Formula & Space group & Case & Functional & Remark & Result & lab value \\
\hline
Co-Ni-Cu compound Co10NiCu & No. 156 & - & EAM (force field) & - & C44 61.23 GPa; Voigt-Reuss-Hill Poisson ratio ν_VRH 0.334; longitudinal wave speed cL in a polycrystal 5.502 km s⁻¹; S-wave velocity of the polycrystalline material 2.748 km s⁻¹; Debye temperature ΘD from the average sound velocity 410.6 K & - \\
K2NiGaF7 & Imma & - & PBE+U & - & formation energy -2.88 eV per atom & - \\
calcium aluminum tantalum oxide (Ca2AlTaO6) & No. 123 & - & SevenNet-l3i5 (machine-learned potential) & - & G_Hill 97.08 GPa; VRH-averaged elastic modulus E 245.9 GPa; C11 376.1 GPa; C12 97.24 GPa; C13 98.84 GPa; C33 260.2 GPa & - \\
InGaS2 & P-6m2 & - & LDA & without LO-TO splitting & highest-frequency Γ mode without LO–TO splitting 344 cm⁻¹ & - \\
Ge5Si & No. 156 & -1% biaxial strain in the (0001) plane & GFN1-xTB (tight binding) & doubtful: the gap is so narrow that the bands may be crossed or inverted & calculated band-gap energy 0.13 eV & - \\
K2TaNbO6 & R3m & - & PBE & - & calculated band-gap energy 2.05 eV & KTa0.5Nb0.5O3 (alloy): band gap = 3.6 eV \\
NbSn2SSe5 & - & sheet, +1% biaxial strain in its plane & PBE & - & mean nearest-neighbor separation 2.615 Å; thickness between the outermost atoms 3.353 Å; minimum first-shell coordination distance d_min of S 2.609 Å; longest S–X distance (X = first-shell neighbor) 2.647 Å & - \\
SiO2 & No. 70 & - & PBEsol & - & unit-cell parameter a 4.738 Å; cell parameter along the b axis 9.484 Å; length of lattice vector c 14.80 Å; mass per unit volume 2.400 g cm⁻³; mean nearest-neighbor separation 1.616 Å & SiO2 (amorphous, fused quartz fiber): density = 2.2 g/cm³ \\
Ga4Al2As5Sb & Pm & - & PET-MAD-S 1.6 (machine-learned potential) & without LO-TO splitting & highest-frequency Γ mode without LO–TO splitting 369 cm⁻¹ & - \\
Sn2Ge2SeTe3 & Cm & -3% uniaxial strain along [001] & PBE & - & cell parameter along the b axis 4.316 Å; length of lattice vector c 7.526 Å; mass per unit volume 6.024 g cm⁻³; mean nearest-neighbor separation 2.891 Å; minimum first-shell coordination distance d_min of Ge 2.859 Å; mean lateral strain ε_lat 0.754 % & - \\
tin arsenide (Sn3As4) & No. 176 & - & PET-MAD-S 1.6 (machine-learned potential) & - & bulk elastic modulus 35 GPa & - \\
Sr-Ni-Bi compound SrNi2Bi2 & No. 11 & - & PBE & - & atomic volume 23.1 Å³ per atom & - \\